Simulation summary

crystal	space group	system	method	result
Sn2SiGeSe8	-	freestanding sheet, +4.8% biaxial strain in its plane	hybrid DFT (HSE06)	computed smallest direct gap 0.964 eV
trigonal Cu2ScGaO4	No. 164	-	PBE0	computed band gap 2.6 eV
tetragonal Sn2GeSi	No. 115	-1.5% biaxial strain in the (001) plane	DFT (PBEsol)	strain normal to the (001) plane 1.352 %
dhcp Pd	-	+2% biaxial strain in the (0001) plane	GFN1-xTB (tight binding)	lowest optical phonon at the zone centre (negative if imaginary) 31.18 cm⁻¹